First-principles data

Calculations on brittle cleavage along a (111) sheet of Mn solutes occupying Cu lattice sites in cubic Cu (Fm-3m, No. 225) (1 Mn per 4 primitive in-plane unit cells (planar density 4.52 × 10¹⁴ cm⁻²), electrically neutral cell, fracture plane between layers initially 2.06 Å apart) with RPBE on rescaled r2SCAN geometries (remark: not checked against measurements) yield a change in work of separation per Mn solute atom vs. the undoped crystal, without surface relaxation of 0.01 eV, a maximum traction under rigid separation (estimated at the r2SCAN peak-traction opening) of 17.2 GPa and a relative change in cohesive strength vs. the pure crystal (estimated at the r2SCAN peak-stress separation) of -1.0 %.